{"formula": "PuB12 (001) surface", "sg": "Fm-3m", "case": "3.7 Å thick film", "xc": "PBEsol+SOC", "work function φ [eV]": 5.82}
{"formula": "ZnNiCaSr (11-20) surface", "sg": "R3m", "case": "8.3 Å thick film", "xc": "HISS", "work function φ [eV]": 2.89}